Computed values

| Compound | Case | Functional | Remark | O 1s BE shift (initial state only) vs. mean O BE of the defect-free film [eV] | Initial-state oxygen 1s core-electron binding energy minus that of the same atom without the defect [eV] |
|---|---|---|---|---|---|
| amorphous In-Ga oxide (In:Ga = 3:1) | O atom (bonded to 4 In; 2.90 Å from the defect) at an O vacancy holding two H (charge +2; as one H on metal and a hydroxyl; the missing O was bonded to 4 In; nearest metals In at 2.2 Å, In at 2.2 Å, In at 2.2 Å, In at 2.7 Å and In at 3.8 Å) | DFT-r2SCAN | not checked against measurements; a learned potential made the glass; without the cell's charged background, about 0.2 eV higher per unit of positive charge; with the core hole its sign may differ | 0.43 | 0.14 |
| amorphous In-Zn oxide (In:Zn = 5:1) | O atom (neighbours In at 2.12 Å (which has 5 O), In at 2.13 Å (5 O), Zn at 2.21 Å (5 O), In at 2.36 Å (6 O); 2.03 Å from the defect) at an O vacancy holding one H (charge +1; as H on metal; the missing O was bonded to 4 In; nearest metals In at 2.0 Å, In at 2.3 Å, In at 2.5 Å, In at 2.9 Å and Zn at 3.4 Å) | DFT-r2SCAN | not checked against measurements; a learned potential made the glass; without the cell's charged background, about 0.2 eV higher per unit of positive charge; with the core hole its sign may differ | 0.05 | 0.49 |
| amorphous In2O3 | O atom (bonded to 3 In; to 4 In without the defect; 1.72 Å from the defect) at an O vacancy holding two H (charge +2; as one H on metal and a hydroxyl; the missing O was bonded to 4 In; nearest metals In at 2.0 Å, In at 2.3 Å, In at 2.4 Å, In at 2.9 Å and In at 4.0 Å) | DFT-r2SCAN | not checked against measurements; a learned potential made the glass; without the cell's charged background, about 0.2 eV higher per unit of positive charge; with the core hole its sign may differ | 0.09 | 0.42 |
| amorphous In-Ga oxide (In:Ga = 1:2) | O atom (bonded to 2 In and 2 Ga; 3.54 Å from the defect) at an O vacancy with one H 2.7 Å away (charge -1; as H on metal; the missing O was bonded to 1 In and 2 Ga; the metals nearest to the vacant site are Ga at 0.8 Å, In at 2.3 Å, Ga at 2.8 Å, Ga at 3.2 Å and Ga at 3.5 Å) | DFT-r2SCAN | not checked against measurements; a learned potential made the glass; metals trap two of the electrons, and in HSE06 such forms are almost never as stable as charge +1; without the cell's charged background, about 0.2 eV higher per unit of positive charge; with the core hole its sign may differ | 0.24 | -0.16 |